DFT results

Calculations on a neutral Ru-on-Nb antisite in NbMnRu2 (P4/mmm) (32-atom cell) with r2SCAN+rVV10 yield an average DOS within approximately ±0.4 eV of the Fermi level of 0.614 states/eV per atom, a near-E_F spin polarization of 52.32 %, a total spin moment m_s of the cell of 34.48 Bohr magnetons and a maximum site-projected spin moment of 3.759 Bohr magnetons. Calculations on the (010) face of Ti3In2Se6 (C2/m) (t_film = 10.6 Å) with HSE06 (remark: doubtful: it includes the strain energy of another functional's geometry) yield a surface energy of 0.45 J/m². Calculations on the (0001) face of Ni3Ti-type TiPt3 (t_film = 11.2 Å) with optB86b-vdW (remark: doubtful: it includes the strain energy of another functional's geometry) yield a surface energy of 2.19 J/m². Calculations on USbS (P4/nmm) with PBEsol yield an atomic volume of 21.9 Å3/atom.